First-principles data

the reaction AlH3(N(CH3)3)* → AlH2(N(CH3)3)* + H* on Al-terminated θ-CuAl2(001) precovered with 1.1 iPr-amd per nm², 1.83 nm² cell, iPr-amd: N,N'-diisopropylacetamidinate by harmonic transition-state theory on r2SCAN+rVV10//rev-vdW-DF2 (remark: the same calculation in rev-vdW-DF2 missed its lab check on clean surfaces' barriers; the saddle is mainly another motion than the bond's breaking; may be too fast, as any rise to the separated fragments isn't counted) -> decadic logarithm of the forward rate coefficient in s⁻¹ at 200 °C 7.2, decadic logarithm of the forward rate coefficient in s⁻¹ at 300 °C 8.3, decadic logarithm of the forward rate coefficient in s⁻¹ at 400 °C 9.1, log10(s_r) at 300 °C, with s_r the reactive sticking coefficient without blocking by the layer 0.0